Within PBEsol + Boltzmann transport, Pd5ZnP (#123) (remark: the same calculation in r2SCAN missed its lab check) is found to have a phonon-limited resistivity at 673 K (along a) of 34.7 μΩ cm, a phonon-limited resistivity at 673 K (along c) of 27.1 μΩ cm and a phonon-limited resistivity at 673 K (averaged over directions) of 31.7 μΩ cm. Si2H6 adsorbed on the Ir(111) surface with 1.9 preadsorbed acetylacetonate ligands per nm² (1.61 nm² cell, acac: acetylacetonate) was studied in RPBE//rev-vdW-DF2 (remark: the same calculation in rev-vdW-DF2 missed its lab check on clean surfaces; an adsorbed state may be short-lived; only a state on top of the layer, and a chemisorbed one may have been missed; it may split as it lands), where its adsorption energy (negative if bound) equals 0.18 eV. the reaction Ni(Cp)* → Ni(cyclo[CCHCHCHCH])* + H* on Ni/Si-terminated NiSi(010) (axes b < a < c) was studied in rev-vdW-DF2 (remark: this method missed its lab check), where its activation barrier from the adsorbed reactant equals 1.39 eV. Within HSE06 on r2SCAN+rVV10 geometries, hexagonal WS2 (2H, P63/mmc) with 12.5% V occupancy of the W site (2.3×10²¹ V atoms/cm³) (layered bulk, neutral dopants in a periodic supercell, undoped r2SCAN+rVV10 lattice parameters, without SOC) (remark: not checked against measurements) is found to have a mean energy of the lowest majority-spin V d level in the conduction band (above the valence band edge) of 1.36 eV, a bottom of the lowest majority-spin V d level in the conduction band (above the valence band edge) of 1.25 eV, a top of the lowest majority-spin V d level in the conduction band (above the valence band edge) of 1.38 eV, a filling of the lowest majority-spin V d level in the conduction band of 0.0 % and a share on V of the lowest majority-spin V d level in the conduction band of 44 %. Within HSE06 (relaxed in HSE06), substitutional N at the O site in a-InGaZnO with In:Ga:Zn = 1:2:1 (O site originally coordinated by two Ga (1.84, 1.87 Å) and one Zn (2.33 Å), Fermi level at the CBM, referenced to ½N2 and ½O2) (remark: a learned potential made the glass; not checked against measurements, and a related check on crystals missed; one site in one model) is found to have a formation energy (charge +1) of 5.58 eV, a formation energy (charge 0) of 4.43 eV and a formation energy (charge -1) of 3.73 eV. Within transition-state theory with Eckart tunneling on PW6B95-D3(BJ)//ωB97X-D3(BJ), the gas-phase reaction Al(CH3)3 + cyclo[NHSiH2NHSiH2] → Al(NHSiH2NHSiH2CH3)(CH3)2 (second reactant: a molecular model of a silazane ring of two Si; surface modeled: silicon nitride) (remark: not checked against measurements; a structure keeps a stray imaginary mode; overstated, as the saddle lies below the reactants) is found to have a log10 of the rate constant in cm³ molecule⁻¹ s⁻¹ (100 °C, high-pressure limit) of -11.5, a log10 of the rate constant in cm³ molecule⁻¹ s⁻¹ (200 °C, high-pressure limit) of -12.3, a log10 of the rate constant in cm³ molecule⁻¹ s⁻¹ (300 °C, high-pressure limit) of -12.8 and a log10 of the rate constant in cm³ molecule⁻¹ s⁻¹ (400 °C, high-pressure limit) of -13.1. Within r2SCAN-D4//ωB97X-D3(BJ), the gas-phase dissociative ionization e⁻ + IrO2(OH) → IrO(OH) + O⁺ + 2 e⁻ (remark: not checked against measurements) is found to have a thermochemical threshold energy at 0 K of 18.68 eV. Within RPBE-D3//r2SCAN+rVV10, atomic F adsorbed on α-cristobalite SiO2(101) with 4.9 single silanols per nm² (coverage 0.61 per nm²) (remark: the same calculation in r2SCAN+rVV10 missed its lab check; at best metastable, as a reacted form is lower in r2SCAN+rVV10; a bond of the surface opens) is found to have an adsorption energy (negative if bound) of -1.08 eV and an adsorption energy (against half a free F2 molecule) of -0.11 eV.